Computed values

Q: What does PBEsol on HSE06 geometries give for Te on O's site in monoclinic ZrO2 (P21/c) (charge -1, spin 1/2, on the O site with 3 Zr at a mean 2.09 Å, about C1 symmetry, nucleus: Zr with 7 O at 2.06 to 2.26 Å, 3.22 Å from the atom with the most spin) (remark: hardly checked against measurements for such a metal; much of the isotropic part may be the PAW potential's error; the isotropic part is numerically unsure by about 3 MHz; the orbital term is left out, and may be large; the isotropic part lacks core polarization)?
A: The ⁹¹Zr isotropic hyperfine coupling constant is 8.68 MHz.